formula	system	functional	remark	result
bare NiSi(010), in the setting Pnma, whose b is the shortest axis	Cl atom (bonded to Si of the surface; Cl-surface Si 2.18 Å) of reacted GeCl4 (split into Cl3Ge (on Ni and Si) and Cl (on Si)), coverage 0.89 per nm²	r2SCAN ΔSCF on r2SCAN+rVV10 geometries	not checked against measurements; the thin slab distorts; the surface is metastable, as it has a lower form; other products may be lower	Cl 2p3/2 binding energy shift relative to Cl bonded to Ge in gas-phase GeCl4 (work function of the adsorbate-free surface added) -2.74 eV; Cl 2p3/2 BE shift, initial-state part (adsorbate-free surface WF added, reference: Cl bonded to Ge in gas-phase GeCl4) 0.01 eV; electronic relaxation part of the work-function-corrected chlorine 2p3/2 XPS shift vs. Cl attached to Ge in GeCl4 vapour (Φ of the adsorbate-free surface added) -2.75 eV
clean amorphous InGaZnO4 surface	Cl atom (bonded to Si, and to Zn of the surface) of intact adsorbed Si2Cl6, surface coverage 0.86 nm⁻²	PBEsol ΔSCF on r2SCAN+rVV10 geometries	not checked against measurements; one small patch, and a learned potential made the glass; at best metastable, as a reacted form is lower	Cl 2p3/2 core-level shift (CLS) from the line of Cl bound to Si in gas-phase Si2Cl6 -0.70 eV
amorphous SiO2 with 4.1 Si-CH3 per nm²	Cl atom (in ClF, which has no bond to the surface; bonded to F) of reacted ClF3 (split into ClF (with no bond to the surface), CH3F (with CH3 from the slab, with no bond to the surface) and F (on Si)), coverage 0.69 per nm²	HSE06 ΔSCF on r2SCAN+rVV10 geometries	not checked against measurements; one small patch, and a learned potential made the glass; other products may be lower; less sure, as electrons probably drifted into a level that the hole pulls down; a charge-transfer final state, so the main line may lie higher	EB(Cl 2p3/2) − EB(Cl 2p3/2 of Cl bonded to 3 F in gas-phase ClF3) -5.98 eV
hydroxylated wurtzite ZnO(0001), with 5.6 bridging OH per nm²	Cl atom (in BCl; bonded to B) of reacted BCl3 (split into BCl (on O) and 2 × Cl (on Zn)), coverage 0.92 per nm²	HSE06 ΔSCF on r2SCAN+rVV10 geometries	not checked against measurements; the slab has an unscreened polarization field; other products may be lower	Cl 2p3/2 core-level shift (CLS) from the line of Cl bound to B in gas-phase BCl3 -3.86 eV
amorphous Al2O3 with 7.2 OH groups/nm²	Cl atom (bonded to Al; accepting an H bond from O; one of 2 alike) of intact adsorbed AlMeCl2, surface coverage 0.90 nm⁻²	PBEsol ΔSCF on r2SCAN+rVV10 geometries	not checked against measurements; one small patch, and a learned potential made the glass; the surface is metastable, as it has a lower form	core-level Cl 2p3/2 binding-energy shift (relative to Cl bonded to Al in gaseous AlMeCl2) -1.56 eV
clean Ir(111)	Cl atom (in Cl2In; bonded to In) of reacted InCl3 (split into Cl2In (on Ir) and Cl (on Ir)), surface coverage 0.98 nm⁻²	PBEsol ΔSCF on r2SCAN+rVV10 geometries	not checked against measurements; other products may be lower; a charge-transfer final state, so the main line may lie higher	Cl 2p3/2 binding energy shift relative to Cl bonded to In in gas-phase InCl3 (work function of the adsorbate-free surface added) -2.42 eV
clean RuAl(110)	Cl atom (bonded to Si, and to Ru of the surface) of intact adsorbed SiMe3Cl, surface coverage 1.00 nm⁻²	r2SCAN ΔSCF on r2SCAN+rVV10 geometries	not checked against measurements; at best metastable, as a reacted form is lower	core-level Cl 2p3/2 binding-energy shift (relative to Cl bonded to Si in gaseous SiMe3Cl, after adding the adsorbate-free surface's work function) -0.66 eV; initial-state part of the Cl 2p3/2 shift (relative to Cl bonded to Si in gaseous SiMe3Cl, after adding the adsorbate-free surface's work function) 1.73 eV; final-state (screening) part of the Cl 2p3/2 shift (relative to Cl bonded to Si in gaseous SiMe3Cl, after adding the adsorbate-free surface's work function) -2.39 eV
hydroxylated β-Ga2O3(010) surface with 5.8 terminal and 5.8 bridging OH groups per nm²	Cl atom (in ClMoO2; bonded to Mo) of the adsorbed product of the step O-H* + MoO2Cl2 → O-MoO2Cl* + HCl, surface coverage 0.73 nm⁻²	PBEsol ΔSCF on r2SCAN+rVV10 geometries	not checked against measurements; the product may have lower forms	Cl 2p3/2 core-level shift (CLS) from the line of Cl bound to Mo in gas-phase MoO2Cl2 -2.45 eV
bare Si0.5Ge0.5(100), with buckled dimers (p(2×2))	Cl atom (bonded to Si of the surface) of reacted SiHCl3 (split into Cl2HSi (on Ge) and Cl (on Si)), coverage 0.82 per nm²	PBEsol ΔSCF on r2SCAN+rVV10 geometries	not checked against measurements; one random arrangement of the alloy; other products may be lower	Cl 2p3/2 core-level shift (CLS) from the line of Cl bound to Si in gas-phase SiHCl3 -2.74 eV
bare monoclinic ZrO2(-111)	Cl atom (in Cl3Hf; bonded to Hf, and to Zr of the surface; Cl-Hf 2.49 Å, Cl-surface Zr 2.81 Å) of the adsorbed product of the step HfCl4 → HfCl3* + Cl*, coverage 0.75 per nm²	r2SCAN ΔSCF on r2SCAN+rVV10 geometries	not checked against measurements; the product may have lower forms	Cl 2p3/2 core-level shift (CLS) from the line of Cl bound to Hf in gas-phase HfCl4 -1.92 eV; initial-state component of the Cl 2p3/2 binding energy shift with respect to Cl bound to Hf in gaseous HfCl4 -0.64 eV; final-state contribution to the Cl 2p3/2 core-level shift relative to Cl bonded to Hf in gas-phase HfCl4 -1.28 eV
clean β-Si3N4(0001) slab	Cl atom (in BCl2; bonded to B, and to Si of the surface) of reacted BCl3 (split into BCl2 (on N and Si) and Cl (on Si)), surface coverage 0.67 nm⁻²	r2SCAN ΔSCF on r2SCAN+rVV10 geometries	not checked against measurements; the surface is metastable, as it has a lower form; other products may be lower	Cl 2p3/2 core-level shift (CLS) from the line of Cl bound to B in gas-phase BCl3 0.02 eV; initial-state component of the Cl 2p3/2 binding energy shift with respect to Cl bound to B in gaseous BCl3 1.80 eV; final-state contribution to the Cl 2p3/2 core-level shift relative to Cl bonded to B in gas-phase BCl3 -1.78 eV
clean Si-Co-Si trilayer-terminated CoSi2(111)	Cl atom (bonded to Si and Co of the surface) of reacted Si2Cl6 (split into Cl5Si2 (on Co) and Cl (on Co and Si)), surface coverage 0.91 nm⁻²	RPBE ΔSCF on r2SCAN+rVV10 geometries	not checked against measurements; other products may be lower	Cl 2p3/2 binding energy shift relative to Cl bonded to Si in gas-phase Si2Cl6 (work function of the adsorbate-free surface added) -2.52 eV
OH/H-terminated AlN(10-10) (one OH on each top-layer Al, one H on each top-layer N)	Cl atom (in Cl3Hf; bonded to Hf; one of 3 alike) of the adsorbed product of the step O-H* + HfCl4 → O-HfCl3* + HCl, surface coverage 1.08 nm⁻²	PBEsol ΔSCF on r2SCAN+rVV10 geometries	not checked against measurements; the surface is metastable, as it has a lower form; the product may have lower forms	Cl 2p3/2 core-level shift (CLS) from the line of Cl bound to Hf in gas-phase HfCl4 -2.69 eV
clean Ru(0001)	Cl atom (bonded to 3 Ru of the surface; one of 2 alike) of the adsorbed product of the step MoO2Cl* → MoO2* + Cl* (earlier: MoO2Cl2 dissociates at its bond to Cl), surface coverage 0.99 nm⁻²	PBEsol ΔSCF on r2SCAN+rVV10 geometries	not checked against measurements; the product may have lower forms	Cl 2p3/2 binding energy shift relative to Cl bonded to Mo in gas-phase MoO2Cl2 (work function of the adsorbate-free surface added) -2.48 eV
bare C54-TiSi2(001)	Cl atom (bonded to Ti of the surface) of reacted SiHCl3 (split into Cl2HSi (on Si and Ti) and Cl (on Ti)), coverage 0.64 per nm²	RPBE ΔSCF on r2SCAN+rVV10 geometries	not checked against measurements; the thin slab distorts; the surface is metastable, as it has a lower form; other products may be lower	Cl 2p3/2 binding energy shift relative to Cl bonded to Si in gas-phase SiHCl3 (work function of the adsorbate-free surface added) -4.70 eV
clean Cu(111)	Cl atom (bonded to 3 Cu of the surface) of reacted Si(nPr)Cl3 (split into C3H7Cl2Si (on Cu) and Cl (on Cu)), surface coverage 1.14 nm⁻²	RPBE ΔSCF on r2SCAN+rVV10 geometries	not checked against measurements; other products may be lower	core-level Cl 2p3/2 binding-energy shift (relative to Cl bonded to Si in gaseous Si(nPr)Cl3, after adding the adsorbate-free surface's work function) -3.07 eV
amorphous HfO2 with 6.7 OH groups/nm²	Cl atom (bonded to Hf of the surface; accepting an H bond from O) of reacted SOCl2 (split into ClO2S (with O from the slab, on Hf) and Cl (on Hf)), surface coverage 0.84 nm⁻²	HSE06 ΔSCF on r2SCAN+rVV10 geometries	not checked against measurements; one small patch, and a learned potential made the glass; other products may be lower	Cl 2p3/2 core-level shift (CLS) from the line of Cl bound to S in gas-phase SOCl2 -4.50 eV
clean Al(111)	Cl atom (bonded to Al of the surface; Cl-surface Al 2.09 Å) of the adsorbed product of the step MoO2Cl* → MoO2* + Cl* (earlier: MoO2Cl2 dissociates at its bond to Cl), surface coverage 0.91 nm⁻²	r2SCAN ΔSCF on r2SCAN+rVV10 geometries	not checked against measurements; the product may have lower forms	Cl 2p3/2 binding energy shift relative to Cl bonded to Mo in gas-phase MoO2Cl2 (work function of the adsorbate-free surface added) -3.25 eV; Cl 2p3/2 BE shift, initial-state part (adsorbate-free surface WF added, reference: Cl bonded to Mo in gas-phase MoO2Cl2) -1.72 eV; electronic relaxation part of the work-function-corrected chlorine 2p3/2 XPS shift vs. Cl attached to Mo in MoO2Cl2 vapour (Φ of the adsorbate-free surface added) -1.53 eV
Si(111), with one H on each top Si atom	Cl atom (in Cl3Hf; bonded to Hf; one of 3 alike) of the adsorbed product of the step Si-H* + HfCl4 → Si-HfCl3* + HCl, coverage 0.87 per nm²	r2SCAN ΔSCF on r2SCAN+rVV10 geometries	not checked against measurements; the product may have lower forms	Cl 2p3/2 core-level shift (CLS) from the line of Cl bound to Hf in gas-phase HfCl4 -1.60 eV; initial-state component of the Cl 2p3/2 binding energy shift with respect to Cl bound to Hf in gaseous HfCl4 -0.03 eV; final-state contribution to the Cl 2p3/2 core-level shift relative to Cl bonded to Hf in gas-phase HfCl4 -1.57 eV
clean Mo(110)	Cl atom (bonded to B, and to Mo of the surface; one of 3 alike) of intact adsorbed BCl3, surface coverage 0.89 nm⁻²	r2SCAN ΔSCF on r2SCAN+rVV10 geometries	not checked against measurements; at best metastable, as a reacted form is lower	Cl 2p3/2 binding energy shift relative to Cl bonded to B in gas-phase BCl3 (work function of the adsorbate-free surface added) -2.50 eV; Cl 2p3/2 BE shift, initial-state part (adsorbate-free surface WF added, reference: Cl bonded to B in gas-phase BCl3) 0.54 eV; electronic relaxation part of the work-function-corrected chlorine 2p3/2 XPS shift vs. Cl attached to B in BCl3 vapour (Φ of the adsorbate-free surface added) -3.04 eV
clean TiN(100)	Cl atom (bonded to Al, and to Ti of the surface; one of 3 alike) of intact adsorbed AlCl3, surface coverage 0.86 nm⁻²	r2SCAN ΔSCF on r2SCAN+rVV10 geometries	not checked against measurements	Cl 2p3/2 binding energy shift relative to Cl bonded to Al in gas-phase AlCl3 (work function of the adsorbate-free surface added) -3.32 eV; Cl 2p3/2 BE shift, initial-state part (adsorbate-free surface WF added, reference: Cl bonded to Al in gas-phase AlCl3) -1.13 eV; electronic relaxation part of the work-function-corrected chlorine 2p3/2 XPS shift vs. Cl attached to Al in AlCl3 vapour (Φ of the adsorbate-free surface added) -2.19 eV
clean (100) surface of germanium with p(2×2) ordering of buckled dimers	Cl atom (bonded to Ge of the surface) of reacted HCl (split into Cl (on Ge) and H (on Ge)), surface coverage 0.78 nm⁻²	HSE06 ΔSCF on r2SCAN+rVV10 geometries	not checked against measurements; other products may be lower	Cl 2p3/2 core-level shift (CLS) from the line of Cl bound to H in gas-phase HCl -4.35 eV